First-principles data

1. cubic OZn (space group F-43m), +2.25% shear strain between [110] and [001]: rigid-ion Morse (force field) strain energy 1.269 meV per atom, σ_shear 1.552 GPa
2. tetragonal Al4Co3 (space group I4/mmm), +1.5% biaxial strain in the (001) plane: rVV10 strain energy 3.263 meV per atom, avg. in-plane stress (+ = tension) 2.663 GPa
3. In5Ga2PSb6 (space group R3m), +2% biaxial strain in the (0001) plane: PBEsol strain energy 7.127 meV per atom, avg. in-plane stress (+ = tension) 1.786 GPa
4. chalcopyrite AgAlSe2 (space group I-42d), -1% biaxial strain in the (001) plane: r2SCAN strain energy 0.848 meV per atom, avg. in-plane stress (+ = tension) -0.555 GPa